DFT results

With r2SCAN linear response, we obtain for cubic perovskite KNiF3 (transition: Néel) a Curie-Weiss temperature from linear response of -414 K, a magnon band width W_mag (linear-response method) of 112 meV and a spin-wave speed c from linear-response exchange parameters of 39.2 km/s. As measured, it has a Curie-Weiss temperature of -851 K (fit above 650 K). With r2SCAN linear response, we obtain for monoclinic Cs3CoFeO5 (space group Pm, no. 6) (transition: Curie) a Curie-Weiss temperature from linear response of -1455 K and a magnon band width W_mag (linear-response method) of 183 meV. With r2SCAN linear response, we obtain for orthorhombic FeF3 (space group Pnma, no. 62) (transition: Néel) a Curie-Weiss temperature from linear response of -630 K, a magnon band width W_mag (linear-response method) of 74 meV and a spin-wave speed c from linear-response exchange parameters of 24.8 km/s. When FeF3 (rhombohedral, R-3c) is measured, the Curie-Weiss temperature is -610 K (single crystal). Calculations on MnVO3-I (transition: Néel) with r2SCAN linear response yield a Curie-Weiss temperature from linear response of -154 K. Experimentally, it has a Curie-Weiss temperature of -430 K (ilmenite type (MnVO3 I), Curie-Weiss fit above 100 K, sample not entirely pure). Calculations on orthorhombic Cu3Fe5S8 (space group Pmc21, no. 26) with r2SCAN linear response yield a Curie-Weiss temperature from linear response of -866 K. Calculations on orthorhombic RbFeSBr2 (space group Pbcm, no. 57) (transition: Néel) with r2SCAN linear response yield a Curie-Weiss temperature from linear response of -1321 K, a magnon band width W_mag (linear-response method) of 162 meV and a spin-wave speed c from linear-response exchange parameters of 83.3 km/s. With r2SCAN linear response, we obtain for KNaCoO3 (space group P21) (transition: Néel) a Curie-Weiss temperature from linear response of -1025 K, a magnon band width W_mag (linear-response method) of 128 meV and a spin-wave speed c from linear-response exchange parameters of 52.4 km/s. Calculations on NiAs-type MnSe (space group P63/mmc) (transition: Néel) with r2SCAN linear response yield a Curie-Weiss temperature from linear response of -766 K, a magnon band width W_mag (linear-response method) of 71 meV and a spin-wave speed c from linear-response exchange parameters of 32.6 km/s. In experiments on MnSe (Fm-3m), the Curie-Weiss temperature is -360 K.